DFT-PBEsol predicts that Ru$_2$CaS$_5$O [Cm] (remark: doubtful: the cell and its end members may not have kept one structure) has an energy of mixing from CaRu2O6 and CaRu2S6 in the P-31m structure of 33.47 meV/atom.